Calculated properties

a film of Pd$_3$Ta on a-Al$_2$O$_3$ was studied in r2SCAN (remark: a learned potential made the glass), where its work function of the separated electrode equals 4.469 eV and its unrelaxed work of separation equals 1.326 J m-2.
the hexagonal PtSb(10-10)/hexagonal tungsten disulfide (0001) interface was studied in r2SCAN+rVV10 with HSE06 band edges (remark: this method failed a lab check: a barrier's change between two metals on one substrate), where its electron injection barrier equals 0.73 eV and its hole injection barrier equals 0.77 eV.
Within r2SCAN+rVV10 with HSE06 band edges, 1L-In2Se3-oct/1L-germanium monosulfide (remark: unreliable, as it has next to no gap) is found to have a CBO (top layer − the bottom layer) of -2.019 eV.
the yttrium fluoride (001)/tungsten(110) interface was studied in r2SCAN+rVV10 (remark: this method failed a lab check: a work of adhesion's change between two substrates), where its ideal work of separation equals 0.92 J m-2, its effective work of adhesion min(W$_{sep}$, 2γ_metal) equals 0.92 J m-2 and its Young–Dupré contact angle equals 140 degrees.
vanadium tetraphosphide on a β-Ga$_2$O$_3$(001) substrate was studied in r2SCAN with HSE06 band edges (remark: this method failed its lab check), where its electron injection barrier equals 0.16 eV and its hole injection barrier equals 4.03 eV.
the tungsten(111) (Pm-3n)/cubic germanium(111) interface was studied in r2SCAN+rVV10 with HSE06 band edges (remark: this method failed a lab check: a barrier's change between two metals on one substrate), where its electron injection barrier equals 0.63 eV and its hole injection barrier equals 0.04 eV. As measured, W on Ge has a Schottky barrier for electrons of 0.48 eV (300 K).
Within r2SCAN+rVV10 with HSE06 band edges, MoTe2 on MoSeTe (remark: this method failed a lab check: barrier for holes) is found to have a VBO (bottom layer − the top layer) of 0.052 eV.
Within r2SCAN+rVV10, NiAl(110) on NbC(110) (rock salt structure) is found to have an ideal work of separation of 3.44 J m-2, an effective work of adhesion min(W$_{sep}$, 2γ_metal) of 3.44 J m-2 and an interfacial spacing d of 2.06 Å.
the orthorhombic dinickel silicide (100)/tetragonal platinum(II) sulfide (101) interface was studied in r2SCAN+rVV10 (remark: this method failed a lab check: work of separation), where its ideal work of separation equals 2.30 J m-2.
P6/mmm TaB2(10-11) on C2/c Y2SiO5(20-1) was studied in r2SCAN+rVV10 (remark: this method failed a lab check: work of separation), where its ideal work of separation equals 0.92 J m-2.
Within r2SCAN+rVV10, P-6m2 WN(0001) on Cmc21 Si2N2O(010) is found to have a minimum interfacial distance of 2.02 Å and an interface dipole potential of 0.14 eV.
Within r2SCAN+rVV10 with HSE06 band edges, the cubic zinc aluminate (100)/tetragonal copper zinc germanium selenide (001) heterointerface is found to have a VBO (film − the substrate) of -3.19 eV and a CBO (film − the substrate) of 2.05 eV.